First-principles data

Crystal	Space group	Case	Theory	Remark	Result	measured
(010)-oriented ordered Cd0.75Hg0.25Te surface	Cm	thickness t = 4.6 Å	PBEsol	-	electron affinity 3.4 eV	-
strontium copper oxide Sr2CuO4	I4/mmm	(001) facet, thickness t = 12.4 Å	PBE+D3(BJ)	doubtful: it includes the strain energy of another functional's geometry	surface energy 0.8 J/m²	-
hafnium titanium nitride HfTiN	Cmmm	(100) facet, thickness t = 3.5 Å	PBEsol	-	work function 3.8 eV	-
PtCu5 intermetallic	Cmmm	neutral Pt-on-Cu antisite defect (site 3 of 3), Pt-rich environment, 36 atoms per supercell	r²SCAN	-	defect formation energy -0.3 eV	-
MgZn5O6	P-3m1	-	MACE-MPA-0 (machine-learned potential)	-	energy of formation -1.7 eV per atom	-
gallium aluminum oxide GaAlO3	R-3	(11-20) facet, thickness t = 7.4 Å	PBE	-	surface energy 1.5 J/m²	-
gold indium tin antimonide Au2InSn2Sb	P-4m2	neutral Sn-on-Sb antisite defect, simulation box of 24 atoms	PBE	-	density of states within about 0.4 eV of the Fermi level 0.407 states/eV per atom	-
Zn2AsI	P3m1	-	PBEsol	-	lowest optical phonon at the zone centre (negative if imaginary) 31.89 cm⁻¹	-
titanium sulfide TiS2	P-3m1	neutral vacancy on the S sublattice, S-rich environment, 27 atoms per supercell	PET-OMat-S (machine-learned potential)	doubtful: it includes the strain energy of another functional's geometry	defect formation energy 1.5 eV	-
Mg2ZnCd3O6	Cm	Ag substituting for Cd (site 2 of 3), 1 in 6	r²SCAN	-	lattice constant a 17.69 Å; lattice constant b 3.373 Å; lattice constant c 5.772 Å; mean distance from the doped site to its 4 nearest neighbours 2.185 Å; change in volume per atom -1.198 %	-
CdSnMoO6	P312	(11-20) surface, 10.7 Å film	revTPSS	-	ionization potential 7.4 eV	-
(010)-oriented GaAl2PAs2 surface	Imm2	thickness t = 6.0 Å	PBE+SOC	-	electron affinity 4.9 eV	-
Ti5Nb2C3N4	R3m	-	LAK	doubtful: it includes the strain energy of another functional's geometry	energy of formation -1.3 eV per atom	-
(110)-oriented L10 NiFe surface	-	thickness t = 5.2 Å	r²SCAN	-	net moment 1.8 μB per atom	-
(110)-oriented ordered Sn0.5Ge0.5 surface	F-43m	slab thickness 6.5 Å, H-passivated	PBE	-	ionization potential 4.6 eV	-
(001)-oriented Au surface	-	thickness t = 22.4 Å	r²SCAN	doubtful: it includes the strain energy of another functional's geometry	surface energy 1.0 J/m²	Au (fcc, Fm-3m): mean surface energy = 1.4 J/m²
(110)-oriented tetragonal AgInSe2 surface	-	thickness t = 12.9 Å	r²SCAN	-	electron affinity 4.7 eV	-
ReSTe	I-4m2	neutral vacancy on the Re sublattice, supercell size: 24 atoms, reference: pure elements	r²SCAN	doubtful: it includes the strain energy of another functional's geometry	defect formation energy 2.5 eV	-
Co2Cu intermetallic	P-3m1	(11-20) facet, thickness t = 3.7 Å	MACE-MPA-0 (machine-learned potential)	-	surface energy 2.2 J/m²	-
Si2GeSn	Pm	under +1.5% of biaxial strain in the (010) plane ({11-20} on the underlying hexagonal axes)	PBE	-	lattice constant a 7.239 Å; lattice constant b 4.088 Å; lattice constant c 7.274 Å	-
tungsten germanide W2Ge3	I4/mmm	neutral Ge-on-W antisite defect, Ge-rich environment, 25 atoms per supercell	PBEsol	-	defect formation energy 2.0 eV	-
ordered AlP0.6As0.4	I-4m2	-	r²SCAN	-	lattice constant a 3.930 Å; lattice constant c 27.78 Å	-
(100)-oriented ordered GaP0.8As0.2 surface	Imm2	thickness t = 3.9 Å	r²SCAN	-	ionization potential 5.8 eV	-
(11-20)-oriented P2-type NaCoO2 surface	-	thickness t = 5.9 Å	PBE	-	surface energy 1.4 J/m²	-